Simulation summary

We ran DFT (r2SCAN) on the Sn(In) defect in Hf6PdIn2 (space group P-62m, No. 189) (1-in-6 replacement) and found that its N(E) within ~0.4 eV of E_F is 0.811 states/eV per atom.

When InGa7P5As3 (space group Pm, No. 6) is calculated with DD-r2SCANH, the theoretical largest energy gap near the Fermi level is 1.851 eV and the theoretical E_gap (HOMO-LUMO) is 1.851 eV.

We ran hybrid DFT (HSE06) on Sb substituting for S (site 3 of 4) in MgMo3S4 (space group P-1) (1 in 16) and found that its theoretical largest energy gap near the Fermi level is 1.432 eV and its theoretical E_gap (HOMO-LUMO) is 0.000 eV.

When a neutral Mo-on-W antisite in TiTaWMo (space group F-43m) (32-atom cell) is calculated with DFT (LDA), the N(E) within ~0.4 eV of E_F is 1.195 states/eV per atom.

We ran PBEsol+DMFT on the Mg(Zn) defect in TiAuZnGa (space group Pmmm, No. 47) (1-in-8 replacement) and found that its maximum long-time d-shell magnetic moment in the paramagnetic phase is 0.281 μ_B and its largest instantaneous d-electron local moment is 1.710 μ_B.

We ran HSE03 on F substituting for O in Ba2SrRuO6 (space group R-3) (1 in 18) (remark: not the ground state) and found that its N(E) within ~0.4 eV of E_F is 0.048 states/eV per atom, its spin polarization around the Fermi energy is 98.62 %, its cell spin magnetic moment is 7 μ_B and its maximum site-projected spin moment is 1.695 μ_B.

We ran rev-vdW-DF2 on the (100) surface of Cd4HgTe5 (space group I-4m2) (4.6 Å film) and found that its ionisation energy is 5.4 eV.

We ran DFT (r2SCAN) on Cr4Rh4Ni5 (space group I4/m, No. 87) and found that its unit-cell edge length a is 9.210 angstrom, its length of lattice vector c is 3.623 angstrom, its ρ_calc is 9.868 g/cm^3, its average distance from each atom to its closest neighbor is 2.417 angstrom and its shortest interatomic distance is 2.396 angstrom.

When the neutral Va(Pd) defect (site 3 of 5) in TaPd14Cu (space group P4/mmm, No. 123) (32-atom cell, chemical potentials of the pure elements) is calculated with DFT-PBEsol, the E_f is 1.7 eV.

When the MgZnO2 (100) surface (space group P-4m2, No. 115) (film 8.1 angstroms in thickness) is calculated with DFT (LDA), the electron affinity is 4.0 eV.

We ran PET-OMat-S (machine-learned potential) on the InGaP2 (11-20) surface (space group P3m1, No. 156) (film 8.0 angstroms in thickness) and found that its surface energy σ is 0.5 J m-2.

We ran DFT (r2SCAN) on the Hf5MnRh4 (110) surface (space group P4/mmm, No. 123) (film 9.0 angstroms in thickness) and found that its average distance from each atom to its closest neighbor is 2.688 angstrom, its slab thickness between the outermost nuclei is 7.122 angstrom and its shortest interatomic distance is 2.603 angstrom.